Simulation summary

bare TiN(100), (2,4-dimethylpentadienyl)(ethylcyclopentadienyl)ruthenium adsorbed on a full inhibitor layer of trimethoxy(propyl)silane (bound by Si(nPr)(OMe)3 → SiC5H13O2* + CH3O*; 1.7 per nm²), 1.78 nm² cell, gas at 10 Pa; transition-state theory on r2SCAN+rVV10 (remark: not checked against measurements; its electronic state is in doubt; with estimated vibrations); log10 of the equilibrium site occupancy (fraction of sites) by the intact molecule at 250 °C, neglecting reactions -9.6
isolated Mo adatom on Ta(110) whose top layer contains Ti at a fraction of 1/4; transition-state theory on r2SCAN+rVV10 with PBEsol's prefactor (remark: not checked against measurements; the slab's magnetism may be an artefact; the added element's arrangement is assumed); Γ_hop per path in the easiest direction at 25 °C 4.1 s⁻¹; Γ_hop per path in the easiest direction at 100 °C 930 s⁻¹; Γ_hop per path in the easiest direction at 250 °C 460000 s⁻¹; Γ_hop per path in the easiest direction at 400 °C 1.4e+07 s⁻¹